Calculated properties

r2SCAN+rVV10 with HSE06 band edges predicts that F on S's site in Ba2BiInS5 (Cmc21) (site 4a at 0 0.5 0.91, in the growth that favours it most) has an E_form at the VBM (q = +1) of -0.28 eV and an E_form at the VBM (q = -1) of 3.32 eV.

r2SCAN with HSE06 band edges gives N on Si's site in β-MoSi2 (P6222) (in the growth that favours it most) an E_form at the VBM (q = -1) of 4.20 eV and an E_form at the VBM (q = -3) of 4.81 eV.

r2SCAN with HSE06 band edges predicts that a vacant Zn site (Va_Zn) in Zn2TaN3 (Cmc21) (in equilibrium with the phases into which the crystal would decompose) has an E_form at the VBM (q = +1) of 4.47 eV, an E_form at the VBM (q = -1) of 6.07 eV and an E_form at the VBM (q = -2) of 7.16 eV.

r2SCAN+rVV10 with HSE06 band edges predicts that Si replacing Ga (Si_Ga) in InGaS3 (Cmc21) (in the growth that favours it most) (remark: further charges may be stable) has an E_form at the VBM (q = +1) of -1.55 eV and an E_form at the VBM (q = -1) of 4.09 eV.